Calculated properties

## cubic platinum (space group Fm-3m, cubic), freestanding 0.45-nm-thick (111)-oriented thin film, 2 atomic layers, 300 K, current along [10-1]
PBEsol + non-self-consistent spin-orbit coupling results
remark: not checked against measurements
ballistic Landauer conductance per width: 10.5 G₀/nm
area-normalized ballistic conductance: 1.80 ×10¹⁵ S/m²
bulk-normalized ballistic conductance per area: 1.02
CRTA conductivity divided by the bulk value at identical τ: 0.977

## RuAl (space group Pm-3m), free-standing 1.05 nm thick (110) film, 5 atomic layers, with 7.9 Cl atoms/nm² adsorbed in an ordered layer on the top face, 300 K, current along [001]
PBEsol on rescaled r2SCAN geometries results
remark: not checked against measurements; functionals differ widely on its moments; the adsorbed atoms are so close that they probably repel and overlap
ballistic Landauer conductance per width: 16.1 G₀/nm
area-normalized ballistic conductance: 1.18 ×10¹⁵ S/m²
bulk-normalized ballistic conductance per area: 0.924
CRTA conductivity divided by the bulk value at identical τ: 0.633
ballistic conductance ratio G/G_clean (same crystallographic direction): 1.01

## hexagonal molybdenum phosphide (space group P-6m2, hexagonal), freestanding 1.12-nm-thick (10-10)-oriented thin film, 8 atomic layers, unlike faces with the top one P-terminated, with 9.7 Cl atoms/nm² adsorbed in an ordered layer on the top face, 300 K, current along [1-210]
PBEsol on rescaled r2SCAN geometries results
remark: not checked against measurements; the adsorbed atoms are so close that they probably repel and overlap
G_ball/W (ΔE_F = -0.2 eV): 8.69 G₀/nm
G_ball/W (ΔE_F = -0.1 eV): 8.07 G₀/nm
G_ball/W (ΔE_F = +0.1 eV): 8.00 G₀/nm
G_ball/W (ΔE_F = +0.2 eV): 8.27 G₀/nm

## cubic cobalt disilicide (space group Fm-3m, cubic), freestanding 0.71-nm-thick (100)-oriented thin film, 5 atomic layers, both faces Si-terminated, with 7.1 F atoms/nm² adsorbed in an ordered layer on the top face, 300 K, current along [011]
DFT-r2SCAN results
remark: not checked against measurements
ballistic Landauer conductance per width: 6.54 G₀/nm
area-normalized ballistic conductance: 0.715 ×10¹⁵ S/m²
bulk-normalized ballistic conductance per area: 0.895
CRTA conductivity divided by the bulk value at identical τ: 0.703
ballistic conductance ratio G/G_clean (same crystallographic direction): 0.912

## cubic AlMo3 (space group Pm-3n, cubic), freestanding 0.68-nm-thick (100)-oriented thin film, 5 atomic layers, both faces Al/Mo-terminated, 300 K, current along the less conductive in-plane <100> axis
RPBE on rescaled r2SCAN geometries results
remark: not checked against measurements; functionals differ widely on its moments
ballistic Landauer conductance per width: 5.74 G₀/nm
area-normalized ballistic conductance: 0.648 ×10¹⁵ S/m²
bulk-normalized ballistic conductance per area: 1.15
CRTA conductivity divided by the bulk value at identical τ: 1.04

## cubic scandium trialuminide (space group Pm-3m, cubic), freestanding 0.71-nm-thick (111)-oriented thin film, 3 atomic layers, with 3.5 O atoms/nm² adsorbed in an ordered layer on the top face, 300 K, current along [10-1]
PBEsol on rescaled r2SCAN geometries results
remark: not checked against measurements
G_ball/W (ΔE_F = -0.2 eV): 3.74 G₀/nm
G_ball/W (ΔE_F = -0.1 eV): 3.92 G₀/nm
G_ball/W (ΔE_F = +0.1 eV): 3.09 G₀/nm
G_ball/W (ΔE_F = +0.2 eV): 3.20 G₀/nm

## cubic molybdenum (space group Im-3m, cubic), freestanding 0.89-nm-thick (110)-oriented thin film, 4 atomic layers, 300 K, current along [001]
RPBE on rescaled r2SCAN geometries results
remark: not checked against measurements
G_ball/W (ΔE_F = -0.2 eV): 17.9 G₀/nm
G_ball/W (ΔE_F = -0.1 eV): 19.1 G₀/nm
G_ball/W (ΔE_F = +0.1 eV): 21.0 G₀/nm
G_ball/W (ΔE_F = +0.2 eV): 21.8 G₀/nm

## cubic rhodium (space group Fm-3m, cubic), freestanding 0.76-nm-thick (100)-oriented thin film, 4 atomic layers, with 6.9 F atoms/nm² adsorbed in an ordered layer on the top face, 300 K, current along [011]
DFT-r2SCAN results
remark: not checked against measurements; magnetic here, unlike the bulk, perhaps spuriously; functionals differ widely on its moments
ballistic Landauer conductance per width: 12.8 G₀/nm
area-normalized ballistic conductance: 1.31 ×10¹⁵ S/m²
bulk-normalized ballistic conductance per area: 0.565
CRTA conductivity divided by the bulk value at identical τ: 0.361
percentage of ballistic conductance carried by majority-spin electrons: 44 %
ballistic conductance ratio G/G_clean (same crystallographic direction): 0.754

## Al (space group Fm-3m), free-standing 1.38 nm thick (111) film, 6 atomic layers, 300 K, current along [1-21]
RPBE on rescaled r2SCAN geometries results
remark: not checked against measurements
G_ball/W (ΔE_F = -0.2 eV): 23.8 G₀/nm
G_ball/W (ΔE_F = -0.1 eV): 25.0 G₀/nm
G_ball/W (ΔE_F = +0.1 eV): 23.6 G₀/nm
G_ball/W (ΔE_F = +0.2 eV): 22.8 G₀/nm

## tetragonal tantalum arsenide (space group I41md, tetragonal), freestanding 1.21-nm-thick (100)-oriented thin film, 7 atomic layers, 300 K, current along [010]
RPBE on rescaled r2SCAN geometries results
remark: not checked against measurements; functionals differ widely on its moments
G_ball/W (ΔE_F = -0.2 eV): 3.58 G₀/nm
G_ball/W (ΔE_F = -0.1 eV): 3.31 G₀/nm
G_ball/W (ΔE_F = +0.1 eV): 2.41 G₀/nm
G_ball/W (ΔE_F = +0.2 eV): 2.68 G₀/nm

## RhAl (space group Pm-3m), free-standing 1.8 nm thick (111) film, 21 atomic layers, both faces Al-terminated, 300 K, current along [1-21]
PBEsol on rescaled r2SCAN geometries results
remark: not checked against measurements
ballistic Landauer conductance per width: 10.6 G₀/nm
area-normalized ballistic conductance: 0.455 ×10¹⁵ S/m²
bulk-normalized ballistic conductance per area: 1.04
CRTA conductivity divided by the bulk value at identical τ: 0.788

## orthorhombic titanium disilicide (space group Cmcm, orthorhombic), freestanding 0.9-nm-thick (010)-oriented thin film, 6 atomic layers, both faces Si-terminated and cut 1.99 Å above the next Ti layer, 300 K, current along [100]
PBEsol on rescaled r2SCAN geometries results
remark: not checked against measurements
G_ball/W (ΔE_F = -0.2 eV): 10.8 G₀/nm
G_ball/W (ΔE_F = -0.1 eV): 11.3 G₀/nm
G_ball/W (ΔE_F = +0.1 eV): 8.64 G₀/nm
G_ball/W (ΔE_F = +0.2 eV): 7.76 G₀/nm

## orthorhombic nickel monosilicide (space group Pnma, orthorhombic), freestanding 0.77-nm-thick (100)-oriented thin film, 12 atomic layers, both faces Si-terminated and cut 0.87 Å above the next Ni layer, with 5.4 H atoms/nm² adsorbed in an ordered layer on the top face, 300 K, current along [001]
DFT-r2SCAN results
remark: not checked against measurements
G_ball/W (ΔE_F = -0.2 eV): 3.50 G₀/nm
G_ball/W (ΔE_F = -0.1 eV): 3.60 G₀/nm
G_ball/W (ΔE_F = +0.1 eV): 4.27 G₀/nm
G_ball/W (ΔE_F = +0.2 eV): 2.89 G₀/nm

## Ir (space group Fm-3m), free-standing 1.16 nm thick (100) film, 6 atomic layers, with 6.7 N atoms/nm² adsorbed in an ordered layer on the top face, 300 K, current along [011]
RPBE on rescaled r2SCAN geometries results
remark: not checked against measurements
G_ball/W (ΔE_F = -0.2 eV): 19.2 G₀/nm
G_ball/W (ΔE_F = -0.1 eV): 17.4 G₀/nm
G_ball/W (ΔE_F = +0.1 eV): 18.7 G₀/nm
G_ball/W (ΔE_F = +0.2 eV): 19.1 G₀/nm

## cubic copper (space group Fm-3m, cubic), freestanding 1.07-nm-thick (100)-oriented thin film, 6 atomic layers, with 7.8 F atoms/nm² adsorbed in an ordered layer on the top face, 300 K, current along [011]
DFT-r2SCAN results
remark: not checked against measurements
G_ball/W (ΔE_F = -0.2 eV): 10.1 G₀/nm
G_ball/W (ΔE_F = -0.1 eV): 8.43 G₀/nm
G_ball/W (ΔE_F = +0.1 eV): 9.42 G₀/nm
G_ball/W (ΔE_F = +0.2 eV): 12.5 G₀/nm

## tetragonal molybdenum disilicide (space group I4/mmm, tetragonal), freestanding 0.91-nm-thick (110)-oriented thin film, 4 atomic layers, 300 K, current along [1-10]
RPBE on rescaled r2SCAN geometries results
remark: not checked against measurements
ballistic Landauer conductance per width: 5.70 G₀/nm
area-normalized ballistic conductance: 0.483 ×10¹⁵ S/m²
bulk-normalized ballistic conductance per area: 4.17
CRTA conductivity divided by the bulk value at identical τ: 3.37

## Co (space group P63/mmc), free-standing 1.19 nm thick (0001) film, 6 atomic layers, 300 K, current along [1-100]
RPBE on rescaled PBEsol geometries results
remark: not checked against measurements; a lower magnetic state may have been missed
G_ball/W (ΔE_F = -0.2 eV): 16.1 G₀/nm
G_ball/W (ΔE_F = -0.1 eV): 15.5 G₀/nm
G_ball/W (ΔE_F = +0.1 eV): 18.6 G₀/nm
G_ball/W (ΔE_F = +0.2 eV): 19.1 G₀/nm

## cubic AlIr (space group Pm-3m, cubic), freestanding 0.64-nm-thick (110)-oriented thin film, 3 atomic layers, with 7.9 F atoms/nm² adsorbed in an ordered layer on the top face, 300 K, current along [001]
PBEsol + non-self-consistent spin-orbit coupling on rescaled r2SCAN geometries results
remark: not checked against measurements
ballistic Landauer conductance per width: 6.92 G₀/nm
area-normalized ballistic conductance: 0.845 ×10¹⁵ S/m²
bulk-normalized ballistic conductance per area: 2.59
CRTA conductivity divided by the bulk value at identical τ: 2.14
ballistic conductance ratio G/G_clean (same crystallographic direction): 0.809

## W (space group Im-3m), free-standing 0.45 nm thick (110) film, 2 atomic layers, 300 K, current along [1-1-1]
DFT-r2SCAN results
remark: not checked against measurements
G_ball/W (ΔE_F = -0.2 eV): 8.42 G₀/nm
G_ball/W (ΔE_F = -0.1 eV): 8.20 G₀/nm
G_ball/W (ΔE_F = +0.1 eV): 8.26 G₀/nm
G_ball/W (ΔE_F = +0.2 eV): 8.22 G₀/nm

## tetragonal tungsten disilicide (space group I4/mmm, tetragonal), freestanding 0.91-nm-thick (110)-oriented thin film, 4 atomic layers, 300 K, current along [1-10]
PBEsol on rescaled r2SCAN geometries results
remark: not checked against measurements
G_ball/W (ΔE_F = -0.2 eV): 7.91 G₀/nm
G_ball/W (ΔE_F = -0.1 eV): 7.45 G₀/nm
G_ball/W (ΔE_F = +0.1 eV): 6.17 G₀/nm
G_ball/W (ΔE_F = +0.2 eV): 6.42 G₀/nm

## Ta (space group Im-3m), free-standing 1.87 nm thick (110) film, 8 atomic layers, 300 K, current along [001]
RPBE on rescaled r2SCAN geometries results
remark: not checked against measurements
ballistic Landauer conductance per width: 39.8 G₀/nm
area-normalized ballistic conductance: 1.63 ×10¹⁵ S/m²
bulk-normalized ballistic conductance per area: 0.936
CRTA conductivity divided by the bulk value at identical τ: 0.838

## tetragonal tantalum phosphide (space group I41md, tetragonal), freestanding 2.28-nm-thick (001)-oriented thin film, 16 atomic layers, unlike faces with the top one Ta-terminated, 300 K, current along the more conductive in-plane <100> axis
PBEsol on rescaled r2SCAN geometries results
remark: not checked against measurements; functionals differ widely on its moments
ballistic Landauer conductance per width: 11.9 G₀/nm
area-normalized ballistic conductance: 0.408 ×10¹⁵ S/m²
bulk-normalized ballistic conductance per area: 8.01
CRTA conductivity divided by the bulk value at identical τ: 5.85

## Nb (space group Im-3m), free-standing 0.7 nm thick (110) film, 3 atomic layers, 300 K, current along [1-1-1]
PBEsol + non-self-consistent spin-orbit coupling on rescaled r2SCAN geometries results
remark: not checked against measurements
ballistic Landauer conductance per width: 13.5 G₀/nm
area-normalized ballistic conductance: 1.51 ×10¹⁵ S/m²
bulk-normalized ballistic conductance per area: 0.786
CRTA conductivity divided by the bulk value at identical τ: 0.726

## NiAl (space group Pm-3m), free-standing 3 nm thick (100) film, 21 atomic layers, both faces Al-terminated, 300 K, current along [011]
RPBE on rescaled r2SCAN geometries results
remark: not checked against measurements
G_ball/W (ΔE_F = -0.2 eV): 39.2 G₀/nm
G_ball/W (ΔE_F = -0.1 eV): 38.6 G₀/nm
G_ball/W (ΔE_F = +0.1 eV): 39.1 G₀/nm
G_ball/W (ΔE_F = +0.2 eV): 39.1 G₀/nm

## hexagonal tungsten carbide (space group P-6m2, hexagonal), freestanding 1.17-nm-thick (11-20)-oriented thin film, 8 atomic layers, 300 K, current along [1-100]
PBEsol on rescaled r2SCAN geometries results
remark: not checked against measurements; functionals differ widely on its moments
ballistic Landauer conductance per width: 4.60 G₀/nm
area-normalized ballistic conductance: 0.307 ×10¹⁵ S/m²
bulk-normalized ballistic conductance per area: 1.01
CRTA conductivity divided by the bulk value at identical τ: 0.641

## TaN (space group P-6m2), free-standing 0.76 nm thick (10-10) film, 6 atomic layers, unlike faces with the top one Ta-terminated, 300 K, current along [0001]
PBEsol + non-self-consistent spin-orbit coupling on rescaled r2SCAN geometries results
remark: not checked against measurements
ballistic Landauer conductance per width: 4.13 G₀/nm
area-normalized ballistic conductance: 0.421 ×10¹⁵ S/m²
bulk-normalized ballistic conductance per area: 28.3
CRTA conductivity divided by the bulk value at identical τ: 25.1

## PtSi (space group Pnma), free-standing 0.18 nm thick (010) film, 1 atomic layer, 300 K, current along [100]
PBEsol + non-self-consistent spin-orbit coupling on rescaled r2SCAN geometries results
remark: not checked against measurements; as cut, the layer is separate chains rather than a bonded sheet; partly reconstructed from the ideal cut
G_ball/W (ΔE_F = -0.2 eV): 1.63 G₀/nm
G_ball/W (ΔE_F = -0.1 eV): 1.27 G₀/nm
G_ball/W (ΔE_F = +0.1 eV): 0.707 G₀/nm
G_ball/W (ΔE_F = +0.2 eV): 0.859 G₀/nm

## cubic cobalt aluminide (space group Pm-3m, cubic), freestanding 0.73-nm-thick (111)-oriented thin film, 9 atomic layers, both faces Al-terminated, 300 K, current along [10-1]
DFT-PBEsol results
remark: not checked against measurements
ballistic Landauer conductance per width: 6.16 G₀/nm
area-normalized ballistic conductance: 0.651 ×10¹⁵ S/m²
bulk-normalized ballistic conductance per area: 1.49
CRTA conductivity divided by the bulk value at identical τ: 1.29

## hexagonal osmium (space group P63/mmc, hexagonal), freestanding 1.9-nm-thick (10-10)-oriented thin film, 16 atomic layers, both faces Os-terminated and cut 0.79 Å above the next layer, 300 K, current along [1-210]
DFT-r2SCAN results
remark: not checked against measurements; magnetic here, unlike the bulk, perhaps spuriously; functionals differ widely on its moments
ballistic Landauer conductance per width: 29.3 G₀/nm
area-normalized ballistic conductance: 1.20 ×10¹⁵ S/m²
bulk-normalized ballistic conductance per area: 1.02
CRTA conductivity divided by the bulk value at identical τ: 0.846
percentage of ballistic conductance carried by majority-spin electrons: 51 %